Calculated properties

compound  system  functional  remark  result
ZnO(0001) (wurtzite, hydroxylated, 5.6 bridging OH/nm²)  surface Zn atom (bonded to 3 O, and to C of the adsorbate; 1.2 Å below the adsorbate-free surface's top heavy atom) beside intact adsorbed acetylacetone (enol), coverage 0.92 × 10¹⁴ cm⁻²  HSE06 ΔSCF on r²SCAN+rVV10 geometries  the slab has an unscreened polarization field; the slab's own field lowers the top's lines by roughly 0.2 eV against the substrate's; at best metastable, as a reacted form is lower; a bond of the surface opens  core-level Zn 2p3/2 binding-energy shift (relative to the substrate's own line) 0.30 eV
4H-SiC  missing C atom paired with Ga replacing Si (VC–GaSi), 4H polytype, charge 0, spin 1/2, on the hexagonal site of Si and the quasi-cubic site of C, about Cs symmetry, nucleus: C with 4 Si at 1.88 to 1.91 Å, 1.89 Å from the atom with the most spin  DD-PBE0 on HSE06 geometries  -  isotropic ¹³C hyperfine coupling a 24.4 MHz; axial ¹³C hyperfine coupling b (A∥ = a + 2b) 2.25 MHz; net spin on the atom (in its Voronoi cell) 0.027 electrons